## Si(001) covered by GdSi2, with Sc segregated at the interface
r2SCAN with HSE06 band edges results
remark: this method failed its lab check; 4f levels left out
n-type SBH: 0.38 eV
p-type SBH: 0.74 eV

## Si(110) covered by V2C
r2SCAN with HSE06 band edges results
remark: this method failed its lab check
n-type SBH: 0.51 eV
p-type SBH: 0.61 eV

## Ge(110) covered by NiAl
r2SCAN with HSE06 band edges results
remark: this method failed its lab check
n-type SBH: 0.44 eV
p-type SBH: 0.22 eV

## Fd-3m SrPd2(100) on a P4/nmm CaHBr(001) substrate
r2SCAN+rVV10 with HSE06 band edges results
remark: this method failed a lab check: a barrier's change between two metals on one substrate
n-type SBH: 1.09 eV
p-type SBH: 4.07 eV